Calculated properties

reduced-density amorphous InGaZnO4 (ρ = 4.75 g cm⁻³), O atom (bonded to 1 In, 1 Ga and 1 Zn; 2.69 Å from the defect) at interstitial H (charge +1; as a hydroxyl; nearest metals In at 2.5 Å, In at 2.6 Å, In at 2.7 Å, Zn at 2.9 Å and Ga at 3.2 Å) / HSE06 on r2SCAN geometries (remark: such values missed their lab check; a learned potential made the glass) / electric quadrupole coupling constant C_Q of the O-17 nucleus 5.67 MHz